First-principles data

1. h-BN-like bulk Al0.75Sc0.25N (layers kept flat) with 12.5% of the cations replaced by Mg and 4.17% of the N atoms removed for charge compensation, stress-free, one quasi-random Al30Sc12Mg6N46 cell: GGA-PBEsol (remark: not checked against measurements) ΔE relative to wurtzite 15.9 meV per formula unit
2. BMe3 adsorbed on bare Ir(111), coverage 0.98 per nm², reacted: split into BC2H6 (on Ir) and CH3 (on Ir), 1 B-C bond opened: r2SCAN+rVV10 (remark: this method missed its lab check; other products may be lower) energy of reactive adsorption from the gas phase, negative for exothermic adsorption -0.97 eV
3. dissociation of adsorbed SiH3I into SiH3* and I* on Si-terminated NiSi2(111): harmonic transition-state theory on rev-vdW-DF2 (remark: this method missed its lab check on barriers) log10 of the forward rate coefficient in s⁻¹ at 200 °C 8.7, log10 of the forward rate coefficient in s⁻¹ at 300 °C 9.3, log10 of the forward rate coefficient in s⁻¹ at 400 °C 9.6, log₁₀(k_−1/s⁻¹), reverse step, per site with θ = 1 for each reacting adsorbate, T = 300 °C 0.5, log10 of the fraction of gas-phase collisions with the surface that lead to reaction at 300 °C -3.3
4. clean TiN (100) facet, reaction MoOCl4 → MoOCl3* + Cl* at a full inhibitor layer of butylphosphonic acid (bound by BuPO3H2 → PC4H10O3* + ½ H2; 5.6 per nm²), less one molecule per cell,, 1.78 nm² cell: optB88-vdW//r2SCAN+rVV10 (remark: not checked against measurements; from a constrained structure, not a true saddle; its electronic state is in doubt; the adsorbed precursor is ionized, so this holds only at about one per cell) barrier height measured from the adsorbed state 0.70 eV
5. amorphous InGaZnO4 cooled from the melt at 270 K/ps, O atom (bonded to 2 In, 1 Ga and 1 Zn; 3.93 Å from the defect) at interstitial H (charge -1; as H on metal; nearest metals In at 1.7 Å, Zn at 3.0 Å, Ga at 3.2 Å, Zn at 3.4 Å and Zn at 3.5 Å): r²SCAN (remark: not checked against measurements; a learned potential made the glass; usually not the lowest form at this charge; without the cell's charged background, about 0.2 eV higher per unit of positive charge; with the core hole its sign may differ) initial-state ΔBE(O 1s) vs. the O mean in the defect-free film 0.39 eV, defect-induced initial-state shift in the O 1s binding energy of the same atom -0.46 eV
6. SiN:H (Si-rich, amorphous, H content 13 at.%, model Si52N56H16), over 5 cells of 124 atoms: r2SCAN+rVV10 (remark: the glass is a bond-switching model) density 2.62 g/cm³
7. the reaction MoCp(NO)* → Mo(NO)* + (Cp)* on Mo(110): harmonic transition-state theory on RPBE//rev-vdW-DF2 (remark: a ligand is bound by another atom than usual; the path may rise further; only an estimate, as no saddle converged) log₁₀(k_−1/s⁻¹), reverse step, per site with θ = 1 for each reacting adsorbate, T = 300 °C 7.5
8. aqueous-phase conversion of [Sc(H2O)7]³⁺ to [Sc(C5H7O2)(H2O)5]²⁺ by uptake of C5H7O2⁻ and loss of 2 H2O, ligand, in any protonation state: acetylacetonate: r2SCAN-D4/SMD//B3LYP-D4 with 12 explicit outer waters (remark: the same calculation in ωB97M-V/SMD missed its lab check; the method's mean absolute error on like measurements is 1.9 log units) binding constant expressed as log10 K at 25 °C 10.7
9. amorphous oxide with a metal composition of In:Ga:Zn = 1:2:1, O atom (bonded to 2 In and 1 Ga; 3.45 Å from the defect) at an O vacancy holding one H (charge +1; as H on metal; the missing O was bonded to 1 In and 2 Ga; nearest metals Ga at 1.8 Å, In at 1.9 Å, Ga at 2.2 Å, Ga at 3.6 Å and Ga at 3.7 Å): LAK on r2SCAN geometries (remark: such values missed their lab check; a learned potential made the glass; includes a lasting rearrangement of the glass) NQCC C_Q for ¹⁷O 4.65 MHz
10. substitutional F at the O site in a-InGaZnO with In:Ga:Zn = 2:1:2, at an O site originally bonded to Zn at 1.98 Å, In at 2.08 Å, In at 2.09 Å, Fermi level at the conduction band minimum, against ½F2 and ½O2: HSE06 (relaxed in HSE06) (remark: a learned potential made the glass; not checked against measurements; one site in one model) formation energy in charge state +1 -1.34 eV, formation energy in charge state -1 0.20 eV
11. amorphous HfO2 with 6.7 OH per nm², surface O atom (bonded to 3 Hf, and to Cl of the adsorbate; 2.5 Å below the adsorbate-free surface's top heavy atom) beside intact adsorbed ClF3, coverage 0.84 per nm²: r2SCAN ΔSCF on r2SCAN+rVV10 geometries (remark: its lab check passed, but had no case like this; one small patch, and a learned potential made the glass; at best metastable, as a reacted form is lower) O 1s BE (vs. E_vac of the adsorbate-free surface, one-point calibration to experiment) 535.21 eV, ΔEB(O 1s) relative to the substrate line 0.86 eV, O 1s XPS shift due to initial-state effects, measured from the substrate's own peak 1.20 eV, relaxation contribution to the O 1s chemical shift with respect to the substrate peak -0.34 eV
12. 6-atom Ru cluster supported on α-cristobalite SiO2(101) with a single-silanol density of 4.9 nm⁻², lowest heaped or upright form: r2SCAN+rVV10 (remark: may include a change of the surface itself) d_min(Ru-Ru) in the cluster 2.26 Å, nearest-neighbour distance to surface O 2.17 Å, net Bader charge of the cluster 0.42 e, net spin magnetization of the cluster by Hirshfeld partitioning 2.1 Bohr magnetons, adhesion energy from a single-point free-cluster reference at the supported geometry (positive if bound) 2.58 eV
13. overlayer of NO on Si-terminated HfSi(210) (b < c < a setting), 1.07 nm² cell: optB88-vdW//rev-vdW-DF2 (remark: not checked against measurements; at best metastable in rev-vdW-DF2; lies above a mixture of thinner and denser layers in rev-vdW-DF2) integral adsorption energy per adsorbate at 6.5 nm⁻² (negative if bound) -2.76 eV
14. β-Si3N4(10-10) slab whose bare face has undergone 0.8 (2 N → 3 O) substitutions per nm², 1.32 nm² cell: HSE06//r2SCAN+rVV10 (remark: a rebuilt layer, which a real surface needn't reach) modification-induced vacuum level shift, measured against the potential deep inside the slab -0.47 eV
15. gaseous WOF4(AsH3)⁻, doublet, anion of: (arsine)tetrafluorooxotungsten: ωB97X-D3(BJ) net Hirshfeld charge on the W atom 0.58 e, net Hirshfeld charge on the O atom -0.39 e, Hirshfeld charge on each F atom -0.31 e, Hirshfeld charge on the arsine ligand 0.05 e, Hirshfeld atomic spin population of tungsten 0.83, Hirshfeld atomic spin population of oxygen -0.03
16. Cs adatom on a free-standing 1H-WSe2 monolayer containing a single top-layer Se vacancy: rev-vdW-DF2 on r2SCAN+rVV10 geometries (remark: the same calculation in r2SCAN+rVV10 missed its lab check) binding energy at the most stable site, relative to the free atom (positive = bound) 2.29 eV, transition-state energy relative to the isolated atom, for passage through the sheet 7.93 eV, energy of the lowest-energy site referenced to the adatom on the pristine sheet -1.17 eV, energy at the through-sheet saddle point with respect to an adatom on the defect-free sheet 9.05 eV
17. isolated neutral V–Rb atom pair, lowest electronic state found, spin-unrestricted: scalar-relativistic r2SCAN ⟨S²⟩ at 0.25 Å 0.00, ⟨S²⟩ at 0.3 Å 2.01, ⟨S²⟩ at 0.35 Å 2.01, ⟨S²⟩ at 0.4 Å 2.01, ⟨S²⟩ at 0.45 Å 2.04, ⟨S²⟩ at 0.5 Å 2.04
18. gas-phase reaction SiBr2I2 → SiBrI2 + Br: r2SCAN-D4//PBE0-D3(BJ) (remark: not checked against measurements) reaction enthalpy at 298 K 338.1 kJ mol⁻¹
19. hydroxylated m-ZrO2(-111) surface (4.5 bridging OH/nm²), inhibitor layer of butanal (bound by butanal + H* → C4H9O*), 1.33 nm² cell, 0.8 molecules per nm²: r2SCAN+rVV10 van der Waals surface coverage 0.20, maximum gap diameter, d_max 8.7 Å, mean top-atom height of the adsorbed molecules above the surface 5.2 Å
20. AlN (wurtzite), Zn content 16.7% and Ge content 16.7% of cation sites, stress-free, one quasi-random Al32Zn8Ge8N48 cell: DFT-LDA static dielectric constant perpendicular to c at fixed strain 9.02, ε33^S (static) 10.20
21. porous OSG low-k dielectric (SiCOH) with Si:CH3 = 3:2 (represented by Si27C18O45H54), reaction Si-CH3 + HCl → Si-Cl + CH4 of one molecule with one Si-CH3 bond, at one 1.84 Å bond picked for a low transition state, with the attacked Si bonded to O at 1.61, O at 1.63, O at 1.63 and C at 1.84 Å, and the leaving C to 3 H and 1 Si at angles of 111°, 111° and 112° to the bond: r2SCAN on r2SCAN+rVV10 geometries (remark: barely checked against measurements; the glass is a bond-switching model; probably about 0.2 eV too low, to judge by coupled cluster on molecules) transition-state energy relative to the gas-phase molecule and pristine glass 1.60 eV, transition-state energy above the molecule's lowest state beside the bond 1.85 eV
22. amorphous oxide with a metal composition of In:Ga:Zn = 1:1:4, In atom (neighbours O at 2.03, 2.06, 2.10 and 2.13 Å; nearest metal Zn at 3.08 Å; 2.5 Å from the defect) at an O vacancy (charge +1; the missing O was bonded to 1 In, 1 Ga and 2 Zn; nearest metals Ga at 1.8 Å, Zn at 2.0 Å, In at 2.5 Å, Zn at 2.6 Å and Ga at 3.2 Å): r²SCAN (remark: a learned potential made the glass; this form is never the stable one in HSE06) s-like net spin within the atom's PAW radius 0.002 electrons, np↑ − np↓ within the atomic PAW sphere 0.002 electrons, d component of the site-projected spin magnetisation (PAW sphere) 0.002 electrons
23. Si(110)–SiO2 interface, Si atom (bonded to 3 Si at 2.37 to 2.53 Å; 2.0 Å from the defect's centre; 3.0 Å into the Si from the interface) at a Si vacancy (charge 0; 4.8 Å into the Si from the interface) in a stack: HSE06 ΔSCF (remark: atoms' shifts narrowly missed their lab check; one small model of the interface; the frozen core made Si's shifts 12% too large in test molecules) Si 2p binding energy shift with respect to the average in the interior of defect-free silicon 0.29 eV
24. one Rh atom on free-standing graphene with a divacancy whose 4 rim atoms are each terminated by one H, where it lands: r2SCAN+rVV10 Bader charge on the Rh atom 0.29 e, Hirshfeld magnetic moment of Rh 0.58 Bohr magnetons, total spin magnetic moment 1 Bohr magnetons, shortest Rh–C interatomic distance 2.10 Å
25. Si-substituted InGaZnO4 (R3m, 11.1% of the Ga sublattice, 1.4×10²¹ cm⁻³), crystal with Ga and Zn in separate layers, periodic array of neutral dopants, at the undoped r2SCAN lattice, no spin-orbit coupling: HSE06 on r2SCAN geometries (remark: not checked against measurements) impurity potential seen by electrons 1.51 eV from EC at a crystal momentum transfer of 0.73 Å⁻¹ (rms matrix element × V_cell) 18 eV Å³
26. Al3Zr [Pm-3m], Al-Zr divacancy: RPBE + transition-state theory with r2SCAN vibrations (remark: the same calculation in r2SCAN missed its lab check on diffusion in compounds; a lower path may exist) log10 of the defect diffusion coefficient in cm²/s at 300 °C -20.1
27. SiCl2F2* → SiClF2* + Cl* on Co/Si-terminated CoSi(100): rev-vdW-DF2 (remark: this method missed its lab check; DFT didn't follow the whole path) ETS − E(gas-phase reactant) -0.21 eV
28. ZnTe [F-43m]: HSE Zn self-force constant (same in all directions) 5.2 eV/Å²
29. process e⁻ + YCl3(PH3) → YCl2(PH3)⁻ + Cl (DEA, gas phase, product anion as loosely associated fragments): CCSD(T)//ωB97X-D3(BJ) (remark: not checked against measurements; a ground state's spin is unsure) thermochemical threshold at 0 K 4.41 eV
30. gas-phase ion-pair formation e⁻ + GaMe3(NHMe2) → GaMe3⁻ + HNMe2⁺ + e⁻: B2GP-PLYP-D3(BJ)//ωB97X-D3(BJ) (remark: not checked against measurements) thermochemical threshold at 0 K 9.27 eV
31. missing oxygen atom in amorphous In-Zn oxide with an In-to-Zn atomic ratio of 1:2, 156-atom sample no. 2: r²SCAN (remark: a learned potential made the glass; not checked against measurements; the RPA puts such levels lower in energy; corrected for the glass's own relaxation) Ec − E(+2/0), lowest-energy site for each charge state -0.64 eV
32. isolated neutral As–Pt atom pair, lowest electronic state found, relative to the separate atoms: scalar-relativistic LDA (remark: not checked against measurements) interatomic potential at 0.35 Å 8815.9 eV, interatomic potential at 0.4 Å 6040.9 eV, interatomic potential at 0.45 Å 4262.9 eV, interatomic potential at 0.5 Å 3046.8 eV, interatomic potential at 0.6 Å 1592.0 eV, interatomic potential at 0.7 Å 889.2 eV